Simulation summary

Formula, Space group, Theory, Result
RuCuCa₂O₆, "C2, no. 5", r2SCAN+U, electric field gradient Vzz at Ca -2.79 ×10²¹ V/m²; quadrupole asymmetry parameter for calcium 0.47; magnitude of e²qQ/h at the Ca site 2.75 MHz; max. NQR freq. (Ca) 0.577 MHz; electric field gradient Vzz at Cu 6.07 ×10²¹ V/m²; quadrupole asymmetry parameter for copper 0.04
Rb2CuAlP2, Ibam, r2SCAN+rVV10, electric field gradient Vzz at P 0.57 ×10²¹ V/m²; quadrupole asymmetry parameter for phosphorus 0.20
Ga₃Sr₃Si, "C2/m, no. 12", r2SCAN meta-GGA, electric field gradient Vzz at Si 1.34 ×10²¹ V/m²; quadrupole asymmetry parameter for silicon 0.48
Ag2SiS3, Cc, r2SCAN meta-GGA, electric field gradient Vzz at Si -3.90 ×10²¹ V/m²; quadrupole asymmetry parameter for silicon 0.59
SmTlP₂Se₆, "P2₁, no. 4", r2SCAN+rVV10, electric field gradient Vzz at Tl 4.87 ×10²¹ V/m²; quadrupole asymmetry parameter for thallium 0.24
RhHfGe, "P6̄2m, no. 189", r2SCAN meta-GGA, electric field gradient Vzz at Hf 3.04 ×10²¹ V/m²; quadrupole asymmetry parameter for hafnium 0.74; magnitude of e²qQ/h at the Hf site 247 MHz; max. NQR freq. (Hf) 49.9 MHz; electric field gradient Vzz at Rh -2.08 ×10²¹ V/m²; quadrupole asymmetry parameter for rhodium 0.88
MnV3Se6, R3, r2SCAN meta-GGA, electric field gradient Vzz at Mn 0.66 ×10²¹ V/m²; quadrupole asymmetry parameter for manganese 0.00; magnitude of e²qQ/h at the Mn site 5.29 MHz; max. NQR freq. (Mn) 1.59 MHz
C₂₀H₃₀MnN₁₆O₄S₂, "P1̄, no. 2", r2SCAN+rVV10, electric field gradient Vzz at Mn -1.41 ×10²¹ V/m²; quadrupole asymmetry parameter for manganese 0.15; magnitude of e²qQ/h at the Mn site 11.2 MHz; max. NQR freq. (Mn) 3.35 MHz; electric field gradient Vzz at S 20.8 ×10²¹ V/m²; quadrupole asymmetry parameter for sulfur 0.04
ZnIrAc, "P6₃/mmc, no. 194", r2SCAN meta-GGA, electric field gradient Vzz at Ac -18.0 ×10²¹ V/m²; quadrupole asymmetry parameter for actinium 0.00; electric field gradient Vzz at Zn 10.3 ×10²¹ V/m²; quadrupole asymmetry parameter for zinc 0.00; magnitude of e²qQ/h at the Zn site 30.3 MHz; max. NQR freq. (Zn) 9.10 MHz
ZrLi₂As₂, "P3̄m1, no. 164", r2SCAN meta-GGA, electric field gradient Vzz at Li 0.00 ×10²¹ V/m²; electric field gradient Vzz at Zr -2.53 ×10²¹ V/m²; quadrupole asymmetry parameter for zirconium 0.00; magnitude of e²qQ/h at the Zr site 10.8 MHz; max. NQR freq. (Zr) 3.24 MHz; electric field gradient Vzz at As -0.74 ×10²¹ V/m²
SrRaCl₄, "P4/mmm, no. 123", r2SCAN+rVV10, electric field gradient Vzz at Cl -1.64 ×10²¹ V/m²; quadrupole asymmetry parameter for chlorine 0.89; magnitude of e²qQ/h at the Cl site 3.24 MHz; max. NQR freq. (Cl) 1.82 MHz
CrKP₂Se₂S₅, "C2, no. 5", r2SCAN+rVV10, electric field gradient Vzz at K 1.41 ×10²¹ V/m²; quadrupole asymmetry parameter for potassium 0.96; magnitude of e²qQ/h at the K site 2.06 MHz; max. NQR freq. (K) 1.18 MHz; electric field gradient Vzz at Cr -1.18 ×10²¹ V/m²; quadrupole asymmetry parameter for chromium 0.09